First-principles data

When V2CuGa (P21/m) is calculated with r²SCAN, the N(E) within ~0.2 eV of E<sub>F</sub> is 0.549 states/eV per atom.